Relaxed structures from a DFT study of CH2 adsorbed on Rh(111) precovered with 1.9 (Cp) per nm²

They can include metastable forms and reference structures, such as a clean host or a free molecule. Learned potentials proposed many of the starting structures, and made any amorphous part.

A slab (C16H17Rh100), relaxed in rev-vdW-DF2 with the first 50 atoms held:
133
Lattice="13.4753 0 0 -6.7377 11.67 0 0 0 22.5" pbc="T T F"
Rh 0 1.556 6
Rh 2.695 1.556 6
Rh 5.39 1.556 6
Rh 8.085 1.556 6
Rh 10.78 1.556 6
Rh -1.347 3.89 6
Rh 1.348 3.89 6
Rh 4.043 3.89 6
Rh 6.738 3.89 6
Rh 9.433 3.89 6
Rh -2.695 6.224 6
Rh 0 6.224 6
Rh 2.695 6.224 6
Rh 5.39 6.224 6
Rh 8.085 6.224 6
Rh -4.043 8.558 6
Rh -1.347 8.558 6
Rh 1.348 8.558 6
Rh 4.043 8.558 6
Rh 6.738 8.558 6
Rh -5.39 10.892 6
Rh -2.695 10.892 6
Rh 0 10.892 6
Rh 2.695 10.892 6
Rh 5.39 10.892 6
Rh 1.348 0.778 8.2
Rh 4.043 0.778 8.2
Rh 6.738 0.778 8.2
Rh 9.433 0.778 8.2
Rh 12.128 0.778 8.2
Rh 0 3.112 8.2
Rh 2.695 3.112 8.2
Rh 5.39 3.112 8.2
Rh 8.085 3.112 8.2
Rh 10.78 3.112 8.2
Rh -1.347 5.446 8.2
Rh 1.348 5.446 8.2
Rh 4.043 5.446 8.2
Rh 6.738 5.446 8.2
Rh 9.433 5.446 8.2
Rh -2.695 7.78 8.2
Rh 0 7.78 8.2
Rh 2.695 7.78 8.2
Rh 5.39 7.78 8.2
Rh 8.085 7.78 8.2
Rh -4.043 10.114 8.2
Rh -1.347 10.114 8.2
Rh 1.348 10.114 8.2
Rh 4.043 10.114 8.2
Rh 6.738 10.114 8.2
Rh 2.695 4.656 10.342
Rh 0.002 0.001 10.373
Rh 8.074 0.006 10.38
Rh -1.34 2.33 10.359
Rh 1.347 2.329 10.373
Rh 4.034 2.331 10.36
Rh 6.738 2.344 10.361
Rh 9.439 2.344 10.38
Rh 0.003 4.675 10.354
Rh 5.394 4.67 10.369
Rh 8.086 4.668 10.372
Rh 10.771 4.66 10.38
Rh -1.355 7.011 10.377
Rh 1.354 7.007 10.385
Rh 4.038 6.999 10.377
Rh 6.749 7.003 10.375
Rh 9.42 6.997 10.37
Rh -2.683 9.327 10.369
Rh 0 9.338 10.371
Rh 2.687 9.336 10.361
Rh 5.386 9.35 10.379
Rh -5.388 9.351 10.371
Rh -4.047 11.659 10.378
Rh -1.333 11.667 10.375
Rh 4.048 11.66 10.375
Rh 2.722 1.546 12.504
Rh 8.082 1.546 12.51
Rh 5.387 1.577 12.525
Rh 10.769 1.567 12.507
Rh -1.33 3.883 12.522
Rh -2.688 6.232 12.505
Rh -0.032 6.205 12.503
Rh 5.389 6.259 12.503
Rh 6.738 8.55 12.504
Rh -4.044 8.56 12.507
Rh 4.032 8.561 12.521
Rh -2.704 10.901 12.504
Rh 2.709 10.902 12.509
Rh -0.001 1.576 12.602
Rh 1.32 3.885 12.626
Rh 4.061 3.873 12.623
Rh 6.719 3.884 12.598
Rh 2.699 6.235 12.588
Rh 1.355 8.561 12.59
Rh 9.441 3.879 12.7
Rh 8.079 6.24 12.702
Rh -1.36 8.549 12.701
Rh -5.376 10.893 12.701
Rh 0.003 10.915 12.705
Rh 5.375 10.891 12.708
C 2.696 4.554 13.944
H 2.703 5.708 14.311
C 0.014 1.015 14.643
C 7.201 4.174 14.641
C 0.873 8.825 14.634
C 1.191 0.122 14.7
C 12.306 0.132 14.706
C 8.556 3.587 14.7
C 9.529 4.645 14.733
C 7.39 5.639 14.7
C 8.798 5.93 14.732
C -0.489 8.252 14.696
C -1.448 9.322 14.734
C 0.699 10.291 14.699
C -5.995 10.426 14.734
C 6.002 10.432 14.737
C -0.705 10.6 14.737
H 2.693 4.057 14.931
H 2.161 0.46 15.069
H 11.34 0.478 15.076
H 8.738 2.576 15.069
H 10.538 4.548 15.138
H 6.613 6.31 15.07
H 9.232 6.844 15.141
H -0.679 7.242 15.066
H -2.456 9.238 15.144
H -5.417 9.594 15.141
H 5.417 9.605 15.143
H 1.483 10.955 15.069
H -1.127 11.52 15.144
H 0.019 1.966 15.188
H 6.374 3.705 15.184
H 1.694 8.347 15.178

A slab (C16H17Rh100), relaxed in rev-vdW-DF2 with the first 50 atoms held:
133
Lattice="13.4753 0 0 -6.7377 11.67 0 0 0 22.5" pbc="T T F"
Rh 0 1.556 6
Rh 2.695 1.556 6
Rh 5.39 1.556 6
Rh 8.085 1.556 6
Rh 10.78 1.556 6
Rh -1.347 3.89 6
Rh 1.348 3.89 6
Rh 4.043 3.89 6
Rh 6.738 3.89 6
Rh 9.433 3.89 6
Rh -2.695 6.224 6
Rh 0 6.224 6
Rh 2.695 6.224 6
Rh 5.39 6.224 6
Rh 8.085 6.224 6
Rh -4.043 8.558 6
Rh -1.347 8.558 6
Rh 1.348 8.558 6
Rh 4.043 8.558 6
Rh 6.738 8.558 6
Rh -5.39 10.892 6
Rh -2.695 10.892 6
Rh 0 10.892 6
Rh 2.695 10.892 6
Rh 5.39 10.892 6
Rh 1.348 0.778 8.2
Rh 4.043 0.778 8.2
Rh 6.738 0.778 8.2
Rh 9.433 0.778 8.2
Rh 12.128 0.778 8.2
Rh 0 3.112 8.2
Rh 2.695 3.112 8.2
Rh 5.39 3.112 8.2
Rh 8.085 3.112 8.2
Rh 10.78 3.112 8.2
Rh -1.347 5.446 8.2
Rh 1.348 5.446 8.2
Rh 4.043 5.446 8.2
Rh 6.738 5.446 8.2
Rh 9.433 5.446 8.2
Rh -2.695 7.78 8.2
Rh 0 7.78 8.2
Rh 2.695 7.78 8.2
Rh 5.39 7.78 8.2
Rh 8.085 7.78 8.2
Rh -4.043 10.114 8.2
Rh -1.347 10.114 8.2
Rh 1.348 10.114 8.2
Rh 4.043 10.114 8.2
Rh 6.738 10.114 8.2
Rh 6.739 11.659 10.342
Rh 2.694 0.009 10.358
Rh 8.085 0.002 10.373
Rh 10.777 0 10.369
Rh -1.343 2.328 10.374
Rh 1.342 2.34 10.386
Rh 4.048 2.342 10.377
Rh 6.752 2.328 10.369
Rh 9.422 2.336 10.378
Rh -2.692 4.682 10.378
Rh 0.008 4.668 10.36
Rh 2.695 4.668 10.372
Rh 5.378 4.66 10.371
Rh 8.082 4.683 10.37
Rh -4.042 7.002 10.372
Rh -1.352 6.995 10.38
Rh 1.361 7.006 10.375
Rh 4.03 7 10.38
Rh 6.741 6.99 10.375
Rh -2.703 9.332 10.361
Rh -0.008 9.346 10.38
Rh 2.695 9.346 10.361
Rh 5.396 9.333 10.361
Rh 8.084 9.331 10.371
Rh -1.336 11.66 10.376
Rh 2.722 1.539 12.504
Rh 5.378 1.561 12.503
Rh 10.779 1.593 12.504
Rh -1.341 3.895 12.517
Rh 6.735 3.891 12.507
Rh 9.427 3.883 12.505
Rh -0.014 6.233 12.507
Rh 5.397 6.231 12.505
Rh 1.347 8.546 12.509
Rh 6.706 8.547 12.503
Rh -1.338 8.57 12.511
Rh 4.044 8.582 12.527
Rh -2.714 10.886 12.524
Rh -0.01 1.567 12.589
Rh 1.336 3.891 12.595
Rh -4.045 8.579 12.598
Rh -5.366 10.887 12.622
Rh 2.709 10.887 12.596
Rh 5.369 10.875 12.625
Rh 8.088 1.573 12.702
Rh 4.051 3.881 12.699
Rh -2.684 6.227 12.702
Rh 2.691 6.248 12.706
Rh 8.066 6.224 12.702
Rh -0.012 10.88 12.706
C 6.739 11.556 13.943
H -0.013 1.041 14.309
C 1.821 4.157 14.638
C -4.051 8.019 14.641
C 2.231 11.179 14.639
C 8.779 0.975 14.698
C 7.37 1.265 14.734
C 3.183 3.584 14.698
C 4.141 4.655 14.732
C 1.994 5.623 14.701
C -3.31 5.763 14.735
C 8.687 5.762 14.734
C 3.397 5.933 14.736
C -2.871 7.131 14.701
C 8.245 7.13 14.7
C 0.876 10.592 14.701
C -0.097 11.65 14.737
H 6.746 11.061 14.931
H 9.555 1.647 15.068
H 6.936 2.179 15.142
H 3.374 2.575 15.067
H 5.15 4.571 15.141
H -2.726 4.934 15.138
H 8.107 4.934 15.144
H 1.209 6.286 15.071
H 3.819 6.853 15.144
H -1.903 7.473 15.072
H 7.276 7.473 15.068
H 0.696 9.581 15.071
H -1.105 11.551 15.143
H 0.999 3.677 15.18
H -4.051 8.97 15.184
H 3.059 10.712 15.184

A slab (C16H17Rh100), relaxed in rev-vdW-DF2 with the first 50 atoms held:
133
Lattice="13.4753 0 0 -6.7377 11.67 0 0 0 22.5" pbc="T T F"
Rh 0 1.556 6
Rh 2.695 1.556 6
Rh 5.39 1.556 6
Rh 8.085 1.556 6
Rh 10.78 1.556 6
Rh -1.347 3.89 6
Rh 1.348 3.89 6
Rh 4.043 3.89 6
Rh 6.738 3.89 6
Rh 9.433 3.89 6
Rh -2.695 6.224 6
Rh 0 6.224 6
Rh 2.695 6.224 6
Rh 5.39 6.224 6
Rh 8.085 6.224 6
Rh -4.043 8.558 6
Rh -1.347 8.558 6
Rh 1.348 8.558 6
Rh 4.043 8.558 6
Rh 6.738 8.558 6
Rh -5.39 10.892 6
Rh -2.695 10.892 6
Rh 0 10.892 6
Rh 2.695 10.892 6
Rh 5.39 10.892 6
Rh 1.348 0.778 8.2
Rh 4.043 0.778 8.2
Rh 6.738 0.778 8.2
Rh 9.433 0.778 8.2
Rh 12.128 0.778 8.2
Rh 0 3.112 8.2
Rh 2.695 3.112 8.2
Rh 5.39 3.112 8.2
Rh 8.085 3.112 8.2
Rh 10.78 3.112 8.2
Rh -1.347 5.446 8.2
Rh 1.348 5.446 8.2
Rh 4.043 5.446 8.2
Rh 6.738 5.446 8.2
Rh 9.433 5.446 8.2
Rh -2.695 7.78 8.2
Rh 0 7.78 8.2
Rh 2.695 7.78 8.2
Rh 5.39 7.78 8.2
Rh 8.085 7.78 8.2
Rh -4.043 10.114 8.2
Rh -1.347 10.114 8.2
Rh 1.348 10.114 8.2
Rh 4.043 10.114 8.2
Rh 6.738 10.114 8.2
Rh 1.339 7.007 10.341
Rh 0.001 0.007 10.363
Rh 5.392 0 10.374
Rh 10.775 0.01 10.381
Rh -1.348 2.335 10.374
Rh 1.346 2.331 10.367
Rh 4.06 2.332 10.375
Rh 6.731 2.334 10.379
Rh 9.439 2.323 10.374
Rh -2.68 4.661 10.367
Rh -0.008 4.664 10.381
Rh 2.692 4.673 10.374
Rh 5.392 4.682 10.369
Rh 8.091 4.673 10.379
Rh -1.344 7.011 10.355
Rh 4.048 6.99 10.393
Rh 6.742 6.998 10.372
Rh 9.427 6.991 10.38
Rh -2.699 9.341 10.366
Rh 0.001 9.342 10.382
Rh 2.702 9.33 10.358
Rh 5.396 9.335 10.361
Rh 8.08 9.332 10.363
Rh -4.035 11.664 10.361
Rh 1.336 11.661 10.368
Rh 2.678 1.562 12.508
Rh 8.098 1.561 12.501
Rh 1.368 3.874 12.505
Rh 4.035 3.887 12.517
Rh 6.736 3.877 12.504
Rh 9.425 3.896 12.5
Rh -2.676 6.231 12.52
Rh -1.369 8.543 12.504
Rh -4.027 8.57 12.511
Rh 4.044 8.589 12.503
Rh -5.39 10.893 12.518
Rh 2.69 10.871 12.524
Rh 5.39 10.871 12.508
Rh 0.013 1.543 12.6
Rh -0.027 6.226 12.623
Rh 2.695 6.211 12.583
Rh 1.36 8.577 12.621
Rh 6.743 8.579 12.605
Rh -2.717 10.884 12.605
Rh 10.768 1.537 12.702
Rh 5.383 1.571 12.703
Rh -1.339 3.902 12.703
Rh 5.385 6.223 12.694
Rh 8.11 6.223 12.697
Rh 0.007 10.879 12.695
C 1.244 7.06 13.949
H 2.226 6.46 14.314
C -0.485 1.821 14.636
C 6.754 7.999 14.637
C -2.218 11.176 14.639
C 4.702 0.972 14.7
C 11.629 1.246 14.696
C 6.109 1.269 14.733
C 10.669 2.315 14.735
C -0.661 3.287 14.701
C -2.064 3.592 14.74
C 6.008 5.745 14.729
C 7.485 5.74 14.729
C 5.572 7.114 14.694
C 7.932 7.106 14.697
C -0.86 10.595 14.698
C 0.106 11.657 14.735
H 0.816 7.321 14.934
H 11.438 0.238 15.07
H 3.926 1.641 15.075
H 6.537 2.188 15.138
H 9.659 2.226 15.138
H 0.119 3.955 15.069
H -2.484 4.514 15.144
H 5.418 4.92 15.131
H 8.066 4.91 15.133
H 8.9 7.443 15.072
H 4.605 7.457 15.066
H -0.672 9.586 15.067
H 1.116 11.559 15.136
H 0.335 1.344 15.186
H 6.757 8.945 15.189
H -3.039 10.703 15.189

A slab (C16H17Rh100), relaxed in rev-vdW-DF2 with the first 50 atoms held:
133
Lattice="13.4753 0 0 -6.7377 11.67 0 0 0 22.5" pbc="T T F"
Rh 0 1.556 6
Rh 2.695 1.556 6
Rh 5.39 1.556 6
Rh 8.085 1.556 6
Rh 10.78 1.556 6
Rh -1.347 3.89 6
Rh 1.348 3.89 6
Rh 4.043 3.89 6
Rh 6.738 3.89 6
Rh 9.433 3.89 6
Rh -2.695 6.224 6
Rh 0 6.224 6
Rh 2.695 6.224 6
Rh 5.39 6.224 6
Rh 8.085 6.224 6
Rh -4.043 8.558 6
Rh -1.347 8.558 6
Rh 1.348 8.558 6
Rh 4.043 8.558 6
Rh 6.738 8.558 6
Rh -5.39 10.892 6
Rh -2.695 10.892 6
Rh 0 10.892 6
Rh 2.695 10.892 6
Rh 5.39 10.892 6
Rh 1.348 0.778 8.2
Rh 4.043 0.778 8.2
Rh 6.738 0.778 8.2
Rh 9.433 0.778 8.2
Rh 12.128 0.778 8.2
Rh 0 3.112 8.2
Rh 2.695 3.112 8.2
Rh 5.39 3.112 8.2
Rh 8.085 3.112 8.2
Rh 10.78 3.112 8.2
Rh -1.347 5.446 8.2
Rh 1.348 5.446 8.2
Rh 4.043 5.446 8.2
Rh 6.738 5.446 8.2
Rh 9.433 5.446 8.2
Rh -2.695 7.78 8.2
Rh 0 7.78 8.2
Rh 2.695 7.78 8.2
Rh 5.39 7.78 8.2
Rh 8.085 7.78 8.2
Rh -4.043 10.114 8.2
Rh -1.347 10.114 8.2
Rh 1.348 10.114 8.2
Rh 4.043 10.114 8.2
Rh 6.738 10.114 8.2
Rh 2.694 4.657 10.342
Rh -0.002 0.003 10.374
Rh 8.074 0.005 10.38
Rh -1.335 2.328 10.367
Rh 1.34 2.33 10.385
Rh 4.034 2.331 10.359
Rh 6.737 2.345 10.361
Rh 9.44 2.344 10.382
Rh 0.003 4.676 10.353
Rh 5.393 4.671 10.369
Rh 8.086 4.668 10.373
Rh 10.772 4.66 10.379
Rh -1.355 7.011 10.376
Rh 1.355 7.008 10.384
Rh 4.039 6.998 10.376
Rh 6.748 7.002 10.373
Rh 9.419 6.995 10.371
Rh -5.388 9.345 10.361
Rh -2.683 9.327 10.37
Rh -0.001 9.339 10.372
Rh 2.687 9.336 10.361
Rh 5.384 9.349 10.381
Rh -4.045 11.664 10.367
Rh -1.334 11.668 10.376
Rh 4.049 11.662 10.373
Rh 2.72 1.548 12.503
Rh 8.083 1.546 12.51
Rh 5.383 1.578 12.525
Rh 10.768 1.568 12.504
Rh -1.329 3.894 12.518
Rh -2.689 6.233 12.505
Rh -0.032 6.21 12.503
Rh 5.39 6.258 12.503
Rh 6.738 8.55 12.507
Rh -4.053 8.566 12.511
Rh 4.033 8.562 12.523
Rh -2.712 10.905 12.505
Rh 2.707 10.9 12.506
Rh 1.32 3.896 12.622
Rh 4.062 3.877 12.623
Rh 6.72 3.884 12.599
Rh 2.698 6.238 12.591
Rh 1.354 8.565 12.591
Rh -5.378 10.884 12.6
Rh 0.008 1.571 12.704
Rh 9.441 3.881 12.701
Rh 8.078 6.242 12.704
Rh -1.363 8.55 12.7
Rh 0 10.917 12.705
Rh 5.38 10.882 12.711
C 2.695 4.557 13.941
H 2.693 5.716 14.307
C 7.203 4.172 14.641
C 0.87 8.839 14.635
C -5.865 11.168 14.638
C 0.693 0.965 14.702
C -0.711 1.268 14.744
C 8.56 3.588 14.701
C 9.53 4.649 14.733
C 7.389 5.637 14.701
C 8.796 5.933 14.734
C -0.488 8.255 14.695
C -1.456 9.318 14.732
C 0.683 10.304 14.7
C -0.723 10.601 14.735
C 6.249 10.592 14.703
C 5.287 11.66 14.743
H 2.708 4.068 14.932
H 1.474 1.633 15.068
H -1.133 2.19 15.146
H 8.744 2.578 15.071
H 10.538 4.556 15.14
H 6.611 6.307 15.072
H 9.226 6.849 15.141
H -0.67 7.244 15.064
H -2.464 9.224 15.14
H 6.059 9.583 15.074
H 1.458 10.974 15.076
H -1.154 11.518 15.139
H 6.377 3.701 15.184
H 1.694 8.368 15.181
H -5.046 10.697 15.193
H 4.279 11.569 15.15

A slab (C15H15Rh100), relaxed in rev-vdW-DF2 with the first 50 atoms held:
130
Lattice="13.4753 0 0 -6.7377 11.67 0 0 0 22.5" pbc="T T F"
Rh 0 1.556 6
Rh 2.695 1.556 6
Rh 5.39 1.556 6
Rh 8.085 1.556 6
Rh 10.78 1.556 6
Rh -1.347 3.89 6
Rh 1.348 3.89 6
Rh 4.043 3.89 6
Rh 6.738 3.89 6
Rh 9.433 3.89 6
Rh -2.695 6.224 6
Rh 0 6.224 6
Rh 2.695 6.224 6
Rh 5.39 6.224 6
Rh 8.085 6.224 6
Rh -4.043 8.558 6
Rh -1.347 8.558 6
Rh 1.348 8.558 6
Rh 4.043 8.558 6
Rh 6.738 8.558 6
Rh -5.39 10.892 6
Rh -2.695 10.892 6
Rh 0 10.892 6
Rh 2.695 10.892 6
Rh 5.39 10.892 6
Rh 1.348 0.778 8.2
Rh 4.043 0.778 8.2
Rh 6.738 0.778 8.2
Rh 9.433 0.778 8.2
Rh 12.128 0.778 8.2
Rh 0 3.112 8.2
Rh 2.695 3.112 8.2
Rh 5.39 3.112 8.2
Rh 8.085 3.112 8.2
Rh 10.78 3.112 8.2
Rh -1.347 5.446 8.2
Rh 1.348 5.446 8.2
Rh 4.043 5.446 8.2
Rh 6.738 5.446 8.2
Rh 9.433 5.446 8.2
Rh -2.695 7.78 8.2
Rh 0 7.78 8.2
Rh 2.695 7.78 8.2
Rh 5.39 7.78 8.2
Rh 8.085 7.78 8.2
Rh -4.043 10.114 8.2
Rh -1.347 10.114 8.2
Rh 1.348 10.114 8.2
Rh 4.043 10.114 8.2
Rh 6.738 10.114 8.2
Rh 8.075 0.003 10.382
Rh -1.344 2.326 10.361
Rh 1.34 2.325 10.365
Rh 4.041 2.326 10.357
Rh 6.743 2.341 10.362
Rh 9.439 2.342 10.382
Rh -0.004 4.673 10.354
Rh 2.696 4.667 10.358
Rh 5.402 4.665 10.363
Rh 8.088 4.668 10.372
Rh 10.768 4.661 10.377
Rh -1.358 7.012 10.382
Rh 1.345 7.013 10.364
Rh 4.05 7.005 10.357
Rh 6.754 7.006 10.38
Rh 9.422 6.998 10.373
Rh -5.388 9.348 10.374
Rh -2.685 9.328 10.372
Rh -0.002 9.337 10.372
Rh 2.687 9.337 10.362
Rh 5.389 9.35 10.378
Rh -6.736 11.668 10.373
Rh -4.047 11.656 10.383
Rh -1.333 11.662 10.375
Rh 4.047 11.658 10.377
Rh 8.08 1.544 12.513
Rh 2.723 1.579 12.512
Rh 5.387 1.572 12.52
Rh 10.771 1.567 12.509
Rh -1.332 3.885 12.516
Rh 1.351 3.9 12.526
Rh 4.034 3.889 12.524
Rh -2.684 6.229 12.509
Rh 0.001 6.189 12.511
Rh 2.7 6.217 12.523
Rh 5.358 6.237 12.51
Rh 4.027 8.546 12.52
Rh 6.733 8.544 12.508
Rh -4.044 8.559 12.51
Rh -2.705 10.903 12.507
Rh 2.709 10.896 12.511
Rh 0.006 1.578 12.601
Rh 6.715 3.885 12.601
Rh 1.36 8.544 12.595
Rh 9.44 3.878 12.7
Rh 8.075 6.239 12.701
Rh -1.355 8.542 12.701
Rh -5.374 10.896 12.699
Rh 0.006 10.907 12.705
Rh 5.375 10.888 12.705
C 0.012 1.014 14.64
C 7.205 4.171 14.64
C 0.872 8.819 14.637
C 1.189 0.121 14.7
C 12.304 0.131 14.702
C 8.561 3.587 14.7
C 9.531 4.647 14.733
C 7.391 5.636 14.701
C 8.798 5.93 14.733
C -0.49 8.247 14.698
C -1.448 9.318 14.735
C 0.699 10.286 14.7
C -5.997 10.425 14.733
C 6 10.431 14.735
C -0.705 10.595 14.737
H 2.158 0.461 15.07
H 11.338 0.478 15.073
H 8.745 2.576 15.07
H 10.541 4.551 15.136
H 6.613 6.305 15.073
H 9.231 6.845 15.14
H -0.679 7.238 15.069
H -2.457 9.234 15.143
H -5.42 9.593 15.14
H 5.414 9.605 15.142
H 1.482 10.949 15.071
H -1.126 11.516 15.143
H 0.019 1.966 15.183
H 6.378 3.701 15.184
H 1.693 8.338 15.182
